Q: What does SevenNet-0 (machine-learned potential) give for rhombohedral Ti4ZrN5 (R-3m, no. 166)?
A: The bulk modulus is 272 GPa.

Task: estimate the GGA-PBE result for monoclinic Mg2BaN2(110) surface (P2/m, no. 10) (d_slab = 8.0 Å).
Answer: theoretical E_gap 0.0 eV

Task: estimate the PBE+D3(BJ) result for hexagonal CdCaAsBr(11-20) surface (P-6m2, no. 187) (d_slab = 4.8 Å).
Answer: VBM depth below vacuum 4.8 eV

Task: estimate the SCAN result for cubic HgCdSr2 (Fm-3m, no. 225).
Answer: mean atomic volume 31 Å³/atom

Task: estimate the PBE+D3 result for a two-dimensional (2D) nanosheet of Sn3S2TeSe3 (remark: doubtful).
Answer: VBM depth below vacuum 5.9 eV

Q: What does WC give for cubic Li8Se3S (Pm-3m, no. 221)?
A: The formation energy per atom is -1.3 eV atom⁻¹.

Q: What does HSE give for monoclinic BAl4As3Sb2 (Cm, no. 8) (remark: doubtful: the step to a band edge, which was taken from another method's bands, may not hold here)?
A: The theoretical E_gap is 0.0 eV.

Task: estimate the r2SCAN+D4 result for orthorhombic SrTe2O6 (Cmcm, no. 63).
Answer: effective mass of electrons 1.16 m0

Task: estimate the WC result for a two-dimensional (2D) nanosheet of CoZnBr4.
Answer: theoretical E_gap 0.0 eV

Q: What does PBE+D3(BJ) give for beta-germanium nitride(0001) surface (d_slab = 6.2 Å)?
A: The VBM depth below vacuum is 6.2 eV.

Q: What does RPBE give for the point defect v_O⁰ (site 1 of 2) in hexagonal sodium peroxide (NaO) (P-62m, no. 189) (36-atom supercell, Na-rich conditions) (remark: doubtful: it includes the strain energy of another functional's geometry)?
A: The E_f is -1.0 eV.

Task: estimate the DFT-LDA result for a two-dimensional (2D) nanosheet of hexagonal indium monotelluride (InTe) (P63/mmc, no. 194) (N = 3 layers).
Answer: VBM depth below vacuum 5.1 eV